Computed values

We ran r2SCAN-L on Sr2CuAgP2 (P-6m2) (remark: doubtful: the gap is so narrow that the bands may be inverted) and found that its directional harmonic mean hole mass ⟨1/m_h*⟩⁻¹ is 0.137 m_0.
We ran DFT (r2SCAN) on cubic HfNb2O7 (Pa-3) and found that its directional harmonic mean hole mass ⟨1/m_h*⟩⁻¹ is 5.207 m_0.
When tetragonal KNa4CuO2Se (P4/mmm) is calculated with DFT (PBEsol), the directional harmonic mean hole mass ⟨1/m_h*⟩⁻¹ is 1.781 m_0, the Voigt–Reuss–Hill shear modulus is 17.17 GPa, the Young's modulus (Voigt–Reuss–Hill average) is 44.25 GPa, the C11 is 62.65 GPa and the C12 is 17.11 GPa.
We ran DFT (r2SCAN) on cubic ordered Ge2.5Si0.5N4 (F-43m) (remark: doubtful) and found that its directional harmonic mean hole mass ⟨1/m_h*⟩⁻¹ is 0.700 m_0.